Q: What does PBEsol on r2SCAN geometries give for Sn_i diffusion in tantalum(III) nitride [P-6m2] (remark: not checked against measurements)?
A: The true interstitial energy above the ground-state configuration on a host lattice site is 1.83 eV.

Q: What does optB86b-vdW on r2SCAN geometries give for Pt_i diffusion in zirconium boride [P6/mmm] (remark: not checked against measurements)?
A: The true interstitial energy above the ground-state configuration on a host lattice site is 3.94 eV.